Simulation summary

compound; space group; method; intrinsic carrier concentration n_i at T = 300 K [cm⁻³]; intrinsic carrier concentration n_i at T = 600 K [cm⁻³]; intrinsic carrier concentration n_i at T = 900 K [cm⁻³]
Bi2Ba4O; P21/m, monoclinic; HSE06+SOC; 2.6e+13; 4.2e+16; 8.4e+17